1. InAlSe2 in C2/c: DFT (PBEsol) cell volume per atom 25 Å³/atom
2. Y2Pd4GaSn3 in P-4m2, neutral yttrium vacancy defect (VY), 30-atom cell: HISS density of states within about 0.4 eV of the Fermi energy 0.391 states/eV per atom
3. Ti2WMoSe8 in Imm2, antimony atom occupying a selenium lattice site (SbSe) (site 3 of 4), 1 in 16: rev-vdW-DF2 density of states within about 0.4 eV of the Fermi energy 0.368 states/eV per atom
4. CaPtAl4 in P21/m, zinc atom occupying an aluminum lattice site (ZnAl) (4-fold site), 1 in 16: HSE06 hybrid DFT density of states within about 0.4 eV of the Fermi energy 0.276 states/eV per atom
5. beta′-Mg9Si5, gold atom occupying a magnesium lattice site (AuMg) (4-fold site), 1 in 18: AM05 (remark: doubtful: it includes the strain energy of another functional's geometry) substitution energy E_sub -0.3 eV
6. SrPdZnGe2 in I-4m2: DFT-LDA computed electronic band gap 0.0 eV
7. Sr5Pd2Ag in Fmmm, neutral N interstitial, 32-atom cell, from the pure elements: HSE06 hybrid DFT (remark: doubtful: it includes the strain energy of another functional's geometry) defect formation enthalpy ΔHf -0.4 eV
8. Rh6PtGa in C2/m, neutral gallium vacancy defect (VGa), 32-atom cell: DFT (PBEsol) density of states within about 0.4 eV of the Fermi energy 1.244 states/eV per atom
9. (311) L12 TiIr3 surface in Pm-3m, 5.8 Å film: HSE06 hybrid DFT vacuum work function 4.4 eV
10. La2AgSi3 in P-6m2: DFT (PBEsol) formation energy from the elements -0.7 eV per atom
11. (010) GaAl2Sb3 surface in Cc, 13.0 Å film: HSE06 hybrid DFT VBM depth below vacuum 5.1 eV
12. (110) Ta2MnRu surface in P4/mmm, 8.7 Å film: DFT (PBEsol) surface energy 2.7 J m-2
13. Zr2Nb2Fe4AsP3 in Pm: PET-OMat-S (machine-learned potential) formation energy from the elements -0.9 eV per atom
14. monoclinic Ga2S3 in Cc, Bi substituting for S (site 2 of 3), 1 in 18: r2SCAN meta-GGA unit-cell edge length a 11.39 Å, unit cell dimension b 6.560 Å, length of lattice vector c 7.031 Å, average bond length at the dopant site (2 nearest neighbors) 2.628 Å, relative change in volume per atom 3.156 %
15. ferberite (FeWO4) in P2/c, (001)-oriented surface, 4.9 Å film: r2SCAN meta-GGA average nearest-neighbor distance 1.802 Å, slab thickness d between the centres of the outermost atoms 4.293 Å, closest atom–atom distance 1.773 Å
16. TiRh2Al in I4/mmm: PET-MAD-S 1.6 (machine-learned potential) (remark: without LO-TO splitting) highest optical phonon frequency at Γ 317 cm^-1